DFT results

Compound; Space group; System; Functional; ΔE_sub [eV]
BeHfSi; P63/mmc; Sn substituting for Si, 1 in 24; PBEsol; 1.93
Mg-Mn-Sn compound MgMnSn; P4/nmm; point defect Cd_Mg, 1 in 8; PBEsol; 0.50